DFT results

Crystal; Space group; System; Functional; Result
AlCNb2 MAX phase; P63/mmc, no. 194; Bi substitutional on Nb, 1-in-16 replacement; HSE06 hybrid DFT; N(E) within ~0.4 eV of EF 0.308 states/eV per atom
anti-NiAs-type NNb; -; Si substitutional on Nb, 1-in-18 replacement; r²SCAN+rVV10; N(E) within ~0.4 eV of EF 0.235 states/eV per atom
lead tin mercury telluride (Pb2Sn3HgTe6); P-1, no. 2; neutral Te vacancy (next to 2 Hg, 1 Pb and 3 Sn), cell size N_atoms = 36; HSE06 hybrid DFT; N(E) within ~0.4 eV of EF 0.232 states/eV per atom
scandium selenide (Sc2Se); P-3m1, no. 164; P substitutional on Se, 1-in-9 replacement; MN15-L; N(E) within ~0.4 eV of EF 1.024 states/eV per atom
MnCo3Ga2 intermetallic; P-3m1, no. 164; -; r2SCAN meta-GGA; "N(E) within ~0.4 eV of EF 0.644 states/eV per atom; degree of spin polarisation around EF 13.86 %; largest on-site spin moment 3.235 μB"
YAu3; Pmmn; -; DFT-LDA; N(E) within ~0.4 eV of EF 0.350 states/eV per atom
Pt5SbSi; P4/mmm, no. 123; -; rMS-RPBEl; N(E) within ~0.4 eV of EF 0.444 states/eV per atom
La7Ni16 intermetallic; Fmm2, no. 42; -; r2SCAN meta-GGA; N(E) within ~0.4 eV of EF 0.622 states/eV per atom
Fe3PtPd2 intermetallic; Cmmm, no. 65; neutral Pd vacancy, cell size N_atoms = 36; r2SCAN meta-GGA; "N(E) within ~0.4 eV of EF 0.634 states/eV per atom; degree of spin polarisation around EF -58.02 %; total spin moment ms of the cell 62.32 μB; largest on-site spin moment 3.200 μB"
titanium molybdenum nitride (TiMo3N4); P3m1, no. 156; C substitutional on N (site 1 of 8), C doping level: 4.17%; MS-B86bl; N(E) within ~0.4 eV of EF 0.398 states/eV per atom
calcium platinum copper phosphide (Ca2Pt7CuP3); I-4m2, no. 119; neutral Pt vacancy (site 3 of 4), cell size N_atoms = 26; r2SCAN meta-GGA; N(E) within ~0.4 eV of EF 0.398 states/eV per atom
scandium bismuth sulfide (Sc2BiS); R-3m, no. 166; -; optB88-vdW; N(E) within ~0.4 eV of EF 0.546 states/eV per atom